Calculated properties

[HSE06 (partly with r2SCAN force constants) + T-matrix] indium monophosphide, magnesium incorporated on the indium sublattice, net charge -1 e (remark: not checked against measurements; the defect's scattering is probably a little low; a weak resonance can come from the cell's size; the change in the bonds probably reaches beyond the atoms calculated): resonant phonon-scattering frequency = 3.1 THz
[r²SCAN] amorphous indium-zinc oxide (2:1 In:Zn), O atom (bonded to 3 In and 1 Zn; 3.23 Å from the defect) at interstitial H (charge +1; as a hydroxyl; nearest metals Zn at 2.3 Å, In at 2.6 Å, In at 2.6 Å, Zn at 2.6 Å and In at 2.9 Å) (remark: not checked against measurements; a learned potential made the glass; without the cell's charged background, about 0.2 eV higher per unit of positive charge; with the core hole its sign may differ): initial-state O 1s binding-energy shift (relative to its element's mean in the defect-free film) = 0.75 eV, initial-state O 1s binding-energy shift (relative to the same atom without the defect) = 0.04 eV
[DD-PBE0 on HSE06 geometries] rutile tin(IV) oxide (P4₂/mnm), oxygen monovacancy, charge state +1, total spin 1/2, approximate point group C2v: net spin on all the O atoms = 0.48 electrons, net spin on all the Sn atoms = 0.52 electrons
[r2SCAN+rVV10] SiH₂ adsorbed on the Ru(0001)(2×2)-O surface with O in hcp hollows at 1/4 ML, adsorbed as the whole molecule, 0.99 per square nanometre (remark: a bond of the surface opens): deformation energy of the surface = 2.81 eV, deformation energy of the adsorbate = 0.30 eV, interaction energy of the deformed adsorbate and surface = -7.73 eV, nonlocal dispersion term of the adsorption energy = -0.24 eV, zero-point energy change on adsorption = 0.17 eV, highest harmonic wavenumber of the adsorbate = 2189 cm-1
[PW6B95-D3(BJ)//ωB97X-D3(BJ)] pre-reaction complex of the gas-phase silylation MoCl₄ + Si₂H₆ → Mo(SiH₃)Cl₃ + SiH₃Cl, spin triplet (remark: not checked against measurements): enthalpy at 298 K relative to the separated reactants = -18.0 kJ/mol
[transition-state theory on r2SCAN+rVV10] amorphous SiO2 of low density, reaction Si-O + H2O → Si-OH + H-O of one molecule with one Si-O bond, at one 1.63 Å bond picked for a low transition state and for a low product, with the attacked Si bonded to 4 O, and the leaving O to 2 Si at an angle of 160° to the bond (remark: not checked against measurements; the glass is a bond-switching model; no tunnelling or back reaction): log10 of the prefactor in s⁻¹ (including the zero-point term, 900 °C) = 13.1
[PBE0-D3(BJ)//ωB97X-D3(BJ)] the gas-phase dissociative electron attachment e⁻ + Rh(EtCp) → Rh + EtCp⁻ (remark: not checked against measurements; a ground state's spin is unsure; an atom's spin-orbit lowering may be too small): thermochemical threshold energy at 0 K = 1.39 eV
[ωB97M-V//ωB97X-D3(BJ)] polar dissociation of an isolated NHBr molecule to NBr⁺ and H⁻ by electron impact (remark: not checked against measurements): thermochemical threshold energy at 0 K = 13.14 eV